Calculated properties

We ran optB88-vdW//r²SCAN+rVV10 on the reaction Ru(dmbd)(CO)3 → C9H9O3Ru* + H* (by C-H scission, on the surface's metal atoms; Ru(dmbd)(CO)3 = tricarbonyl(2,3-dimethylbutadiene)ruthenium) on uncovered cubic TaN(100) in a distorted form (1.54 nm² surface unit cell) (remark: not checked against measurements; a structure isn't fully relaxed; its electronic state is in doubt; other bonds change too; the ideal slab's distortion is peculiar to this cell) and found that its energy of the adsorbed products relative to the separated reactants is -2.85 eV.
When the reaction O-H* + MoCp2H2 → O-MoH2(C5H5)* + CpH (MoCp2H2 = bis(cyclopentadienyl)dihydridomolybdenum) on amorphous HfO$_{2}$ surface with an OH density of 6.7 nm⁻² (at a gas pressure of 10 Pa, in a 1.19 nm² simulation cell) is calculated with transition-state theory on rev-vdW-DF2//r²SCAN+rVV10 (remark: this method missed its lab check on sticking probabilities; an upper limit; one patch of a glass that a learned potential made), the lg(r$_{net}$ / s⁻¹) per site, competing pathways excluded, T = 150 °C is -11.7, the lg(r$_{net}$ / s⁻¹) per site, competing pathways excluded, T = 250 °C is -9.7, the lg(r$_{net}$ / s⁻¹) per site, competing pathways excluded, T = 350 °C is -8.4 and the lg(r$_{net}$ / s⁻¹) per site, competing pathways excluded, T = 450 °C is -7.4.
We ran r²SCAN+rVV10 on the reaction HfCp(NMe2)3 → Hf(C5H5)(NMe2)2* + NMe2* (HfCp(NMe2)3 = (cyclopentadienyl)tris(dimethylamido)hafnium) at a full inhibitor layer of 1-octanethiol (bound by OctSH → C8H17S* + ½ H2; 5.7 per nm²) on bare Ru(0001) (1.57 nm² cell) (remark: not checked against measurements; a structure isn't fully relaxed; a surface atom is drawn up, over an unknown barrier; from a constrained structure, not a true saddle; the inhibitors move aside, over an unknown barrier) and found that its energy of the transition state with respect to the separated reactants is 7.88 eV, its activation barrier from the adsorbed state is 8.41 eV and its ΔE$_{TS}$, inhibited minus uninhibited surface, each at its best site is 10.37 eV.
When the reaction MoCl5 → MoCl4* + Cl* at a full inhibitor layer of bis(dimethylamino)dimethylsilane (bound by SiMe2(NMe2)2 + H* → SiC4H12N* + C2H7N; 2.0 per nm²) on a-MoO$_{3}$ with 4.1 OH/nm² (Mo native oxide model) (at a gas pressure of 10 Pa, in a 1.46 nm² simulation cell) is calculated with transition-state theory on HSE06-D3(BJ)//r²SCAN+rVV10 (remark: not checked against measurements; a product has no bond to the surface, and might desorb; a structure isn't fully relaxed; a surface atom is drawn up, over an unknown barrier; an unconfirmed saddle; its electronic state is in doubt; one patch of a glass that a learned potential made; the product can fall back, so it assumes a further step that takes 1 s; with estimated vibrations), the lg(r$_{net}$ / s⁻¹) per site, competing pathways excluded, T = 250 °C is -2.7, the lg(r$_{net}$ / s⁻¹) per site, competing pathways excluded, T = 400 °C is -5.3 and the lg(r$_{net}$ / s⁻¹) per site, competing pathways excluded, T = 550 °C is -7.0.
When the reaction C2H5O* → C2H4O + H* at a full inhibitor layer of ethanol (bound by EtOH → C2H5O* + ½ H2; 5.9 per nm²) on clean Mo(110) (1.54 nm² surface unit cell) is calculated with r²SCAN+rVV10, the net Bader charge of the reacting C atom at the TS is 0.39 e, the net Bader charge of the reacting O atom at the TS is -1.21 e and the net Bader charge of the reacting H atom at the TS is -0.19 e.
When the reaction N-H* + Ru(tmm)(CO)3 → N-Ru(CO)3(tmm·H)* (Ru(tmm)(CO)3 = tricarbonyl(trimethylenemethane)ruthenium) at a full inhibitor layer of octylphosphonic acid (bound by OctPO3H2 + NH2* → PC8H18O3* + NH3; 4.3 per nm²), less one molecule per cell, on amorphous Si3N4 with 4.3 NH2 and 4.3 NH per nm² (1.16 nm² cell, gas at 10 Pa) is calculated with transition-state theory on rev-vdW-DF2//r²SCAN+rVV10 (remark: not checked against measurements; a lower path may exist; energies may be too low, as the slab itself rearranged; from a constrained structure, not a true saddle; its edge-sharing tetrahedra may be unusually reactive; one patch of a glass that a learned potential made; the final products' energy is unknown; the reference layer relaxed to a lower form; the slab has a lower form; with estimated vibrations), the lg(r$_{net}$ / s⁻¹) per site, competing pathways excluded, T = 150 °C is -64.3, the lg(r$_{net}$ / s⁻¹) per site, competing pathways excluded, T = 250 °C is -52.1 and the lg(r$_{net}$ / s⁻¹) per site, competing pathways excluded, T = 350 °C is -43.8.
We ran r²SCAN+rVV10 on the reaction Hf(NMe2)4 → C8H23HfN4* + H* (by C-H scission; Hf(NMe2)4 = tetrakis(dimethylamido)hafnium) at a full inhibitor layer of FC6H4NH2 (bound by FC6H4NH2 → C6H5NF* + ½ H2; 2.7 per nm²), less one molecule per cell, on bare W(110) (1.48 nm² cell) (remark: not checked against measurements) and found that its energy of the transition state with respect to the separated reactants is -1.11 eV, its activation barrier from the adsorbed state is 0.07 eV, its ΔE$_{TS}$, inhibited minus uninhibited surface, each at its best site is 2.51 eV and its energy of the adsorbed products relative to the separated reactants is -2.03 eV.
When the reaction O-H* + MoF6 → O-MoF5* + HF at a full inhibitor layer of ethanol (bound by EtOH + OH* → C2H5O* + H2O; 5.4 per nm²) on amorphous Al$_{2}$O$_{3}$ surface with an OH density of 7.2 nm⁻² (at a gas pressure of 10 Pa, in a 1.11 nm² simulation cell) is calculated with transition-state theory on HSE06-D3(BJ)//r²SCAN+rVV10 (remark: not checked against measurements; from a constrained structure, not a true saddle; one patch of a glass that a learned potential made; the slab has a lower form; with estimated vibrations), the lg(r$_{net}$ / s⁻¹) per site, competing pathways excluded, T = 250 °C is -2.5, the lg(r$_{net}$ / s⁻¹) per site, competing pathways excluded, T = 400 °C is -2.2 and the lg(r$_{net}$ / s⁻¹) per site, competing pathways excluded, T = 550 °C is -1.9.
We ran transition-state theory on r²SCAN+rVV10 on the reaction [C6H6N]* + SiH3(NSi2H6) → NSi2H6* + [C6H6N]SiH3 at a full inhibitor layer of aniline (bound by aniline → C6H6N* + ½ H2; 4.5 per nm²) on bare TiN(100) slab (at a gas pressure of 10 Pa, in a 1.78 nm² simulation cell) (remark: not checked against measurements; a higher saddle may lie on the way; from a constrained structure, not a true saddle; its electronic state is in doubt; other bonds change too; the top may be a constrained point on the way into the layer; with estimated vibrations) and found that its lg(r$_{net}$ / s⁻¹) per site, competing pathways excluded, T = 150 °C is -33.7, its lg(r$_{net}$ / s⁻¹) per site, competing pathways excluded, T = 250 °C is -27.9 and its lg(r$_{net}$ / s⁻¹) per site, competing pathways excluded, T = 350 °C is -24.0.
When the reaction O-[C5H10F3Si]* + MoO2Cl2 → O-MoOCl2(O[C5H10F3Si])* at a full inhibitor layer of (dimethylamino)dimethyl(3,3,3-trifluoropropyl)silane (bound by SiMe2(C2H4CF3)(NMe2) + H* → SiC5H10F3* + C2H7N; 2.1 per nm²) on amorphous SiO$_{2}$ surface with an OH density of 4.1 nm⁻² (at a gas pressure of 10 Pa, in a 1.45 nm² simulation cell) is calculated with transition-state theory on optB88-vdW//r²SCAN+rVV10 (remark: not checked against measurements; an unconfirmed saddle; one patch of a glass that a learned potential made; the product can fall back, so it assumes a further step that takes 1 s; the slab has a lower form; with estimated vibrations), the lg(r$_{net}$ / s⁻¹) per site, competing pathways excluded, T = 250 °C is -13.6, the lg(r$_{net}$ / s⁻¹) per site, competing pathways excluded, T = 400 °C is -11.7 and the lg(r$_{net}$ / s⁻¹) per site, competing pathways excluded, T = 550 °C is -12.1.
We ran rev-vdW-DF2//r²SCAN+rVV10 on H2 adsorbed on amorphous TiO2 with 4.1 OH per nm², carrying the product of O-H* + Mo(MeCp)(CO)2(NO) → O-Mo(CO)2(NO)* + MeCpH (1.46 nm² surface unit cell) (remark: not checked against measurements; one patch of a glass that a learned potential made) and found that its molecular adsorption energy, E(surface + molecule) − E(surface) − E(molecule) is -0.30 eV.
When the reaction O-H* + Mo(MeCp)(CO)2(NO) → O-Mo(CO)2(NO)* + MeCpH (Mo(MeCp)(CO)2(NO) = dicarbonyl(methylcyclopentadienyl)(nitrosyl)molybdenum) on amorphous Ta$_{2}$O$_{5}$ surface with an OH density of 4.7 nm⁻² (1.27 nm² surface unit cell) is calculated with rev-vdW-DF2//r²SCAN+rVV10 (remark: r2SCAN+rVV10 missed its lab check on barriers; one patch of a glass that a learned potential made; the slab has a lower form), the activation barrier from the adsorbed state is 1.23 eV and the energy of the transition state with respect to the separated reactants is 0.13 eV.
When the reaction Ru(PhEt)(Et-chd) → C16H21Ru* + H* (by C-H scission; Ru(PhEt)(Et-chd) = (1-ethyl-1,4-cyclohexadiene)(ethylbenzene)ruthenium) on clean Cu(111) (1.48 nm² surface unit cell) is calculated with r²SCAN+rVV10, the C–H separation at the saddle point for the bond that breaks is 1.77 Å and the lower bound on the imaginary frequency of the transition state is 710 1/cm.
When the reaction O-[C3H9Si]* + Hf(NMe2)4 → O-Hf(NMe2)3* + [C3H9Si]NMe2 (Hf(NMe2)4 = tetrakis(dimethylamido)hafnium) at a full inhibitor layer of (dimethylamino)trimethylsilane (bound by SiMe3(NMe2) + H* → SiC3H9* + C2H7N; 2.8 per nm²), less one molecule per cell, on (0001)-oriented wurtzite ZnO with a hydroxyl-terminated surface carrying 5.6 bridged OH groups/nm² (1.44 nm² surface unit cell) is calculated with HSE06-D3(BJ)//r²SCAN+rVV10 (remark: not checked against measurements; an unconfirmed saddle; the polar slab has an unscreened field), the energy of the transition state with respect to the separated reactants is -0.30 eV and the activation barrier from the adsorbed state is 1.55 eV.
When methoxo(methyl)bis(methylcyclopentadienyl)hafnium adsorbed on (2×1)-reconstructed Si(100) with each dimer capped by one OH and one H (OH groups all on the same side of the row) (1.18 nm² surface unit cell) is calculated with r²SCAN+rVV10 (remark: not checked against measurements), the molecular adsorption energy, E(surface + molecule) − E(surface) − E(molecule) is -1.06 eV.
When the reaction O-H* + MoO2Cl2 → O-MoO2Cl* + HCl at a full inhibitor layer of aniline (bound by aniline + OH* → C6H6N* + H2O; 3.6 per nm²) on model of the native oxide film on cobalt, wurtzite CoO(0001) with bridging OH at a surface density of 5.7 nm⁻² (at a gas pressure of 10 Pa, in a 1.40 nm² simulation cell) is calculated with transition-state theory on rev-vdW-DF2//r²SCAN+rVV10 (remark: not checked against measurements; this method nearly closes the oxide's gap; with estimated vibrations), the Arrhenius activation energy at 400 °C, relative to the adsorbed state is 0.74 eV, the base-10 logarithm of the unimolecular rate constant from the adsorbed state in s⁻¹ at 400 °C is 7.7, the lg(k$_{rev}$/s⁻¹), T = 400 °C is 9.0, the Arrhenius desorption energy E$_{des}$ of the gaseous product, T = 400 °C is 0.42 eV, the log10 of the rate coefficient for desorption of the gaseous product in s⁻¹ at 400 °C is 12.5 and the log10 of the probability of reaction per gas-surface collision at 400 °C is 0.0.
We ran transition-state theory on optB88-vdW//r²SCAN+rVV10 on the reaction Hf(MeCp)2Me2 → Hf(MeCp)2Me* + Me* (Hf(MeCp)2Me2 = dimethylbis(methylcyclopentadienyl)hafnium) on model ruthenium native oxide, disordered RuO$_{2}$ on Ru(0001), OH density 3.8 per nm² (at a gas pressure of 10 Pa, in a 1.57 nm² simulation cell) (remark: r2SCAN+rVV10 missed its lab check on sticking probabilities; its electronic state is in doubt; no saddle was found; one patch of a glass that a learned potential made; the product can fall back, so it assumes a further step that takes 1 s) and found that its lg(r$_{net}$ / s⁻¹) per site, competing pathways excluded, T = 150 °C is 4.1, its lg(r$_{net}$ / s⁻¹) per site, competing pathways excluded, T = 250 °C is 4.1, its lg(r$_{net}$ / s⁻¹) per site, competing pathways excluded, T = 350 °C is 4.0 and its lg(r$_{net}$ / s⁻¹) per site, competing pathways excluded, T = 450 °C is 2.1.
We ran transition-state theory on r²SCAN+rVV10 on H2 adsorbed on Cu2O(100) with 5.6 bridging OH per nm² (a model of copper's native oxide), carrying the product of Mo(cht)(CO)3 → Mo(cht)(CO)2* + CO (at a gas pressure of 10 Pa, in a 1.43 nm² simulation cell) (remark: not checked against measurements; the reference surface relaxed to a lower form) and found that its base-10 logarithm of the equilibrium fractional coverage of the intact adsorbate at 250 °C, without reactions is -7.3.
When the reaction C2H3O2* + H2 → AcOH + H* at a full inhibitor layer of acetic acid (bound by AcOH → C2H3O2* + ½ H2; 7.2 per nm²) on bare Pt(111) (1.67 nm² cell, gas at 10 Pa) is calculated with transition-state theory on optB88-vdW//r²SCAN+rVV10 (remark: r2SCAN+rVV10 missed its lab check on layers' densities and losses; a bond of the adsorbed molecule is much longer than in the gas), the Arrhenius activation energy at 250 °C, relative to the adsorbed state is 0.13 eV and the base-10 logarithm of the unimolecular rate constant from the adsorbed state in s⁻¹ at 250 °C is 12.2.
We ran transition-state theory on rev-vdW-DF2//r²SCAN+rVV10 (no better than guessing on published processes) on the initial uptake of MoO2Cl2 with no inhibitor on bare Mo(110) versus hydroxylated wurtzite ZnO(0001), with 5.6 bridging OH per nm² (under 10 Pa of precursor) (remark: this method missed its lab check on sticking probabilities; first steps on ideal surfaces, not a film's selectivity; this approach missed its lab check on selectivity; uptake on Mo(110) may be too high; uptake on ZnO may be too high) and found that its base-10 logarithm of the uptake rate on Mo(110) relative to ZnO at 250 °C is 0.0, its base-10 logarithm of the uptake rate on Mo(110) relative to ZnO at 400 °C is 0.0 and its base-10 logarithm of the uptake rate on Mo(110) relative to ZnO at 550 °C is 0.0.
We ran transition-state theory on rev-vdW-DF2//r²SCAN+rVV10 on the reaction MoOF3* + H2 → MoHF3(OH)* on AlN(0001) terminated by 75% Al-NH$_{2}$ and 25% Al-NH$_{3}$, following the surface step N-H(s) + MoOF$_{4}$ → N-MoOF$_{3}$(s) + HF (at a gas pressure of 10 Pa, in a 1.00 nm² simulation cell) (remark: not checked against measurements; the adsorbed and transition states count from slightly different forms of the surface; the polar slab has an unscreened field; the precursor's own reaction is doubtful; the product can fall back, so it assumes a further step that takes 1 s; the reference surface relaxed to a lower form; with estimated vibrations) and found that its lg(r$_{net}$ / s⁻¹) per site, competing pathways excluded, T = 150 °C is -23.5, its lg(r$_{net}$ / s⁻¹) per site, competing pathways excluded, T = 250 °C is -21.3, its lg(r$_{net}$ / s⁻¹) per site, competing pathways excluded, T = 350 °C is -19.7 and its lg(r$_{net}$ / s⁻¹) per site, competing pathways excluded, T = 450 °C is -18.7.